DFT results

GGA-PBEsol predicts that the band of the symmetric C-H stretch of CH2 bonded to C and O (3 modes per cell) at the reacting site after the step O-H* + Hf(OEt)4 → O-Hf(OEt)3* + EtOH on Q³ α-cristobalite SiO2(101) surface (4.9 SiOH nm⁻²) (1.6 nm² cell) (remark: not checked against measurements; the product may have lower forms) has an integrated IR absorption intensity per cell, polarised along the surface normal of 100 km/mol.
HSE predicts that In on Ga's site next to interstitial H in wurtzite GaN (space group P63mc) (in its lowest form at each charge) (remark: not checked against measurements) has an Ω_rel for q = -1 with E_F at the valence-band maximum of 11.1 Å³, a relaxation volume of the defect with charge -1, electron chemical potential at the CBM of 5.0 Å³, a biaxial strain coefficient of the formation energy ((001) plane, tensile strain positive) in charge state -1, Fermi energy at the valence-band maximum of -157 meV/%, a dE_f/dε for uniaxial stress ∥ [100] (ε > 0 in tension, q = -1, E_F = E_VBM, min. over orientations) of -56 meV/% and a maximum strain derivative of the defect formation energy over orientations, uniaxial tension along [100], charge state -1, Fermi level at the VBM of -48 meV/%.